First-principles data

According to HSE06, Mg4RhAg (P4/mmm) has a minimum optical phonon frequency ω_min at the Γ point (imaginary modes negative) of 63.17 1/cm.
According to PBEsol, the titanium platinum nickel germanide Ti2PtNiGe2 (R3m, #160) (+2% [0001] uniaxial strain) has a strain energy of 4.413 meV/atom and a σ_uniaxial (tensile > 0) of 4.403 GPa.
At the vdW-DF-cx level, LiVCoAl intermetallic (F-43m, #216) shows a computed energy band gap of 0.2 eV.
According to PBEsol, YScIn2N4 (R-3m) (at 15 GPa) has a unit-cell parameter a of 3.255 Å, a cell parameter along the c axis of 30.69 Å, a ρ of 7.421 g/cm3, a nearest-neighbor distance averaged over all atoms of 2.261 Å, a d_min(N–first shell) of 2.217 Å and a largest N–ligand distance in the first coordination shell of 2.306 Å.